First-principles data

formula; symmetry; method; remark; result
trigonal Al2 Ge1 Sb2; No. 156; r2SCAN+rVV10; -; net moment 0.00 μB/atom
monoclinic Si3 V2 Zn1; No. 5; r2SCAN; -; energy of formation -0.36 eV/atom
monoclinic Cl3 Cr2 H3 O3; No. 8; r2SCAN+U; the magnetic order is undecided; net moment 0.55 μB/atom
cubic Co3 Ga5 Rh8; No. 221; r2SCAN; -; "density 10.58 g/cm³; energy above competing phases 7 meV/atom; cohesive energy 4.97 eV/atom; states at Fermi level 0.53 per eV per atom"
Ba4As2Te; P-4; a photovoltaic cell's simulation (drift-diffusion, with HSE06's gap and AMSET on r2SCAN's bands); -; "cell efficiency under the laser at 638 nm 43.5 %; fill factor under the laser at 638 nm 79 %; short-circuit current per watt under the laser at 638 nm 479 mA/W; open-circuit voltage under the laser at 638 nm 1.15 V"
monoclinic C2 Cs9 I7 N2; No. 12; HSE06; -; calculated band gap 5.06 eV
tetragonal As1 Hf1 Mg2; No. 129; r2SCAN+rVV10; -; energy of formation -0.32 eV/atom
tetragonal Ba3 F1 Nb4 O14 Ru1; No. 100; r2SCAN; -; "density 5.85 g/cm³; energy above competing phases 68 meV/atom; cohesive energy 6.34 eV/atom"
VO(PO4); Cmcm; r2SCAN; -; "shear modulus 61 GPa; Young's modulus 159 GPa"
tetragonal Cr1 Ni2 O5; No. 141; HSE06; -; energy of formation -1.40 eV/atom
CuAg2P; P1; r2SCAN+rVV10; -; energy of formation -0.01 eV/atom
rhombohedral As2 Ca1 Ga2; No. 166; r2SCAN+rVV10; -; energy of formation -0.77 eV/atom